Simulation summary

* BaCl2 [P-62m]: r²SCAN+rVV10 conduction-band density-of-states effective mass 0.61 m0, Nc at room temperature 1.2e+19 cm^-3, energy separation to the next conduction band 1.02 eV, effective mass of holes 2.6 m0, DOS effective mass m*_DOS (holes) 8.8 m0, effective density of states in the valence band at room temperature 6.6e+20 cm^-3
* triclinic Na3UCl7 (sodium uranium chloride) [P1]: r²SCAN+U conduction-band density-of-states effective mass 9.5 m0, Nc at room temperature 7.4e+20 cm^-3, splitting between the lowest CB and the next like-spin CB 0.20 eV, energy distance to the bottom of the conduction band of opposite spin 1.06 eV, effective mass of holes 39 m0, DOS effective mass m*_DOS (holes) 11 m0
* monoclinic yttrium sulfide fluoride [C2/m]: DFT (r2SCAN) conduction-band density-of-states effective mass 1.1 m0, Nc at room temperature 2.7e+19 cm^-3, energy separation to the next conduction band 0.88 eV, effective mass of holes 1.2 m0, DOS effective mass m*_DOS (holes) 2.1 m0, effective density of states in the valence band at room temperature 7.5e+19 cm^-3
* rhombohedral UPuO4 (uranium plutonium oxide) [R-3m]: r²SCAN+U conduction-band density-of-states effective mass 8.1 m0, Nc at room temperature 5.8e+20 cm^-3, splitting between the lowest CB and the next like-spin CB 0.02 eV, energy distance to the bottom of the conduction band of opposite spin 1.01 eV, effective mass of holes 2.8 m0, DOS effective mass m*_DOS (holes) 4.3 m0
* NiMn(SeO4)2 [P-3m1]: r²SCAN+U conduction-band density-of-states effective mass 0.47 m0, Nc at room temperature 8.1e+18 cm^-3, splitting between the lowest CB and the next like-spin CB 0.52 eV, effective mass of holes 2.2 m0, DOS effective mass m*_DOS (holes) 3.9 m0, effective density of states in the valence band at room temperature 2e+20 cm^-3
* tetragonal Bi2ScO4Cl [P4/mmm]: DFT (r2SCAN) conduction-band density-of-states effective mass 0.29 m0, Nc at room temperature 3.9e+18 cm^-3, energy separation to the next conduction band 2.04 eV, effective mass of holes 0.96 m0, DOS effective mass m*_DOS (holes) 1.8 m0, effective density of states in the valence band at room temperature 6.1e+19 cm^-3
* Ta2O5 [C2]: DFT (r2SCAN) conduction-band density-of-states effective mass 2.0 m0, Nc at room temperature 7e+19 cm^-3, energy separation to the next conduction band 1.16 eV, effective mass of holes 1.1 m0, DOS effective mass m*_DOS (holes) 1.7 m0, effective density of states in the valence band at room temperature 5.4e+19 cm^-3
* tetragonal Tl2CaP4O12 [I-4]: DFT (r2SCAN) conduction-band density-of-states effective mass 3.3 m0, Nc at room temperature 1.5e+20 cm^-3, energy separation to the next conduction band 0.56 eV, effective mass of holes 2.5 m0, DOS effective mass m*_DOS (holes) 2.5 m0, effective density of states in the valence band at room temperature 1e+20 cm^-3
* RbCoInF6 [C2/c]: r²SCAN+U conduction-band density-of-states effective mass 0.61 m0, Nc at room temperature 1.2e+19 cm^-3, splitting between the lowest CB and the next like-spin CB 1.00 eV, effective mass of holes 8.7 m0, DOS effective mass m*_DOS (holes) 11 m0, effective density of states in the valence band at room temperature 9.7e+20 cm^-3
* monoclinic RhSiTe [P2_1/c]: DFT (r2SCAN) conduction-band density-of-states effective mass 0.90 m0, Nc at room temperature 2.1e+19 cm^-3, energy separation to the next conduction band 0.00 eV, effective mass of holes 0.37 m0, DOS effective mass m*_DOS (holes) 1.2 m0, effective density of states in the valence band at room temperature 3.2e+19 cm^-3
* monoclinic Rb3Bi2ScS6 (rubidium bismuth scandium sulfide) [C2/m]: r²SCAN+rVV10 conduction-band density-of-states effective mass 0.97 m0, Nc at room temperature 2.4e+19 cm^-3, energy separation to the next conduction band 0.62 eV, effective mass of holes 0.85 m0, DOS effective mass m*_DOS (holes) 4.1 m0, effective density of states in the valence band at room temperature 2.1e+20 cm^-3
* orthorhombic hydronium nitrate [Pna2_1]: r²SCAN+rVV10 conduction-band density-of-states effective mass 7.7 m0, Nc at room temperature 5.3e+20 cm^-3, energy separation to the next conduction band 0.00 eV, DOS effective mass m*_DOS (holes) 45 m0, effective density of states in the valence band at room temperature 7.5e+21 cm^-3, energy separation ΔE to the next valence band 0.00 eV
* monoclinic In2Sn3Br8 (indium tin bromide) [C2/m]: r²SCAN+rVV10 conduction-band density-of-states effective mass 0.74 m0, Nc at room temperature 1.6e+19 cm^-3, energy separation to the next conduction band 0.02 eV, effective mass of holes 0.77 m0, DOS effective mass m*_DOS (holes) 1.8 m0, effective density of states in the valence band at room temperature 5.9e+19 cm^-3
* Co2HAsO6 [P1]: r²SCAN+U conduction-band density-of-states effective mass 14 m0, Nc at room temperature 1.3e+21 cm^-3, splitting between the lowest CB and the next like-spin CB 0.39 eV, effective mass of holes 10 m0, DOS effective mass m*_DOS (holes) 13 m0, effective density of states in the valence band at room temperature 1.1e+21 cm^-3
* trigonal LiLuTeS [P3m1]: r²SCAN+rVV10 conduction-band density-of-states effective mass 4.6 m0, Nc at room temperature 2.5e+20 cm^-3, energy separation to the next conduction band 1.45 eV, effective mass of holes 0.51 m0, DOS effective mass m*_DOS (holes) 1.3 m0, effective density of states in the valence band at room temperature 3.5e+19 cm^-3
* BaCaZnSn [F-43m]: DFT (r2SCAN) conduction-band density-of-states effective mass 1.5 m0, Nc at room temperature 4.6e+19 cm^-3, energy separation to the next conduction band 0.60 eV, effective mass of holes 0.25 m0, DOS effective mass m*_DOS (holes) 1.6 m0, effective density of states in the valence band at room temperature 5.2e+19 cm^-3
* monoclinic NiAu2GaO6 (nickel gold gallium oxide) [C2/c]: r²SCAN+U conduction-band density-of-states effective mass 3.6 m0, Nc at room temperature 1.7e+20 cm^-3, splitting between the lowest CB and the next like-spin CB 0.00 eV, effective mass of holes 2.8 m0, DOS effective mass m*_DOS (holes) 5.5 m0, effective density of states in the valence band at room temperature 3.2e+20 cm^-3
* K3Ni2SbO6 [C2/m]: r²SCAN+U conduction-band density-of-states effective mass 0.42 m0, Nc at room temperature 6.9e+18 cm^-3, splitting between the lowest CB and the next like-spin CB 0.77 eV, effective mass of holes 7.8 m0, DOS effective mass m*_DOS (holes) 9.0 m0, effective density of states in the valence band at room temperature 6.7e+20 cm^-3
* rhombohedral Rb3Np3SnS8 (rubidium neptunium tin sulfide) [R-3m]: r²SCAN+rVV10 conduction-band density-of-states effective mass 4.5 m0, Nc at room temperature 2.4e+20 cm^-3, splitting between the lowest CB and the next like-spin CB 0.00 eV, effective mass of holes 1.1 m0, DOS effective mass m*_DOS (holes) 2.7 m0, effective density of states in the valence band at room temperature 1.1e+20 cm^-3
* monoclinic Cr4OF11 [C2]: r²SCAN+U conduction-band density-of-states effective mass 9.6 m0, Nc at room temperature 7.4e+20 cm^-3, splitting between the lowest CB and the next like-spin CB 1.34 eV, energy distance to the bottom of the conduction band of opposite spin 2.28 eV, DOS effective mass m*_DOS (holes) 20 m0, effective density of states in the valence band at room temperature 2.2e+21 cm^-3
* triclinic C22H46N6S2 [P-1]: r²SCAN+rVV10 conduction-band density-of-states effective mass 7.7 m0, Nc at room temperature 5.3e+20 cm^-3, energy separation to the next conduction band 0.02 eV, DOS effective mass m*_DOS (holes) 14 m0, effective density of states in the valence band at room temperature 1.3e+21 cm^-3, energy separation ΔE to the next valence band 0.17 eV
* tetragonal Sr2NdCu2NbO8 [I4/mcm]: DFT (r2SCAN) conduction-band density-of-states effective mass 1.7 m0, Nc at room temperature 5.3e+19 cm^-3, splitting between the lowest CB and the next like-spin CB 0.03 eV, effective mass of holes 0.64 m0, DOS effective mass m*_DOS (holes) 3.2 m0, effective density of states in the valence band at room temperature 1.5e+20 cm^-3
* monoclinic RuSbO4 [P2/c]: DFT (r2SCAN) conduction-band density-of-states effective mass 4.1 m0, Nc at room temperature 2.1e+20 cm^-3, splitting between the lowest CB and the next like-spin CB 0.06 eV, effective mass of holes 2.2 m0, DOS effective mass m*_DOS (holes) 3.5 m0, effective density of states in the valence band at room temperature 1.6e+20 cm^-3
* rhombohedral Tl2HgBe2F8 (thallium mercury beryllium fluoride) [R-3m]: r²SCAN+rVV10 conduction-band density-of-states effective mass 2.8 m0, Nc at room temperature 1.2e+20 cm^-3, energy separation to the next conduction band 2.90 eV, effective mass of holes 4.0 m0, DOS effective mass m*_DOS (holes) 9.9 m0, effective density of states in the valence band at room temperature 7.9e+20 cm^-3
* orthorhombic Li2HgRhF8 (lithium mercury rhodium fluoride) [Cmmm]: DFT (r2SCAN) conduction-band density-of-states effective mass 27 m0, Nc at room temperature 3.6e+21 cm^-3, splitting between the lowest CB and the next like-spin CB 2.00 eV, effective mass of holes 6.5 m0, DOS effective mass m*_DOS (holes) 15 m0, effective density of states in the valence band at room temperature 1.4e+21 cm^-3
* monoclinic SrVO2(PO4) [P2_1/c]: DFT (r2SCAN) conduction-band density-of-states effective mass 10 m0, Nc at room temperature 8.1e+20 cm^-3, energy separation to the next conduction band 0.00 eV, effective mass of holes 4.9 m0, DOS effective mass m*_DOS (holes) 4.7 m0, effective density of states in the valence band at room temperature 2.5e+20 cm^-3
* monoclinic K2TlCrCl6 (potassium thallium chromium chloride) [P2_1/c]: r²SCAN+U+rVV10 conduction-band density-of-states effective mass 12 m0, Nc at room temperature 1e+21 cm^-3, splitting between the lowest CB and the next like-spin CB 0.00 eV, effective mass of holes 6.3 m0, DOS effective mass m*_DOS (holes) 9.4 m0, effective density of states in the valence band at room temperature 7.2e+20 cm^-3
* Tl3Bi3PaSe8 [R-3m]: r²SCAN+rVV10 conduction-band density-of-states effective mass 0.44 m0, Nc at room temperature 7.4e+18 cm^-3, splitting between the lowest CB and the next like-spin CB 0.09 eV, effective mass of holes 19 m0, DOS effective mass m*_DOS (holes) 12 m0, effective density of states in the valence band at room temperature 1.1e+21 cm^-3
* tetragonal Ba2AlWO6 (barium aluminum tungsten oxide) [I4/mmm]: r²SCAN+U conduction-band density-of-states effective mass 2.4 m0, Nc at room temperature 9.5e+19 cm^-3, splitting between the lowest CB and the next like-spin CB 0.13 eV, effective mass of holes 3.3 m0, DOS effective mass m*_DOS (holes) 3.4 m0, effective density of states in the valence band at room temperature 1.6e+20 cm^-3
* monoclinic Na6Mn2V4O15 (sodium manganese vanadium oxide) [P2/c]: r²SCAN+U conduction-band density-of-states effective mass 7.9 m0, Nc at room temperature 5.5e+20 cm^-3, splitting between the lowest CB and the next like-spin CB 0.00 eV, energy distance to the bottom of the conduction band of opposite spin 0.07 eV, effective mass of holes 5.7 m0, DOS effective mass m*_DOS (holes) 7.7 m0
* monoclinic BiCm3O3 [C2/m]: DFT (r2SCAN) conduction-band density-of-states effective mass 0.27 m0, Nc at room temperature 3.4e+18 cm^-3, splitting between the lowest CB and the next like-spin CB 0.22 eV, effective mass of holes 0.33 m0, DOS effective mass m*_DOS (holes) 1.9 m0, effective density of states in the valence band at room temperature 6.5e+19 cm^-3
* C13H13AgN4O3S [P-1]: r²SCAN+rVV10 conduction-band density-of-states effective mass 6.9 m0, Nc at room temperature 4.5e+20 cm^-3, energy separation to the next conduction band 0.00 eV, effective mass of holes 23 m0, DOS effective mass m*_DOS (holes) 11 m0, effective density of states in the valence band at room temperature 9e+20 cm^-3